We ran PBEsol at r²SCAN's lattice on the silicon–vacancy complex (Si_C–V_C) in 4H-silicon carbide (4H polytype, 0 charge state, C1 symmetry) and found that its interatomic distance d_Si–Si from the defect Si, averaged over 4 adjacent Si atoms is 2.197 Å.